{"formula": "Cs2KTeH", "sg": "P4/mmm", "xc": "PBE+D3(BJ)", "remark": "doubtful: the cell and its end members may not have kept one structure", "energy of mixing ΔE_mix (reference states: K3TeH and Cs3TeH, both in space group Pm-3m) [meV per atom]": 35.38}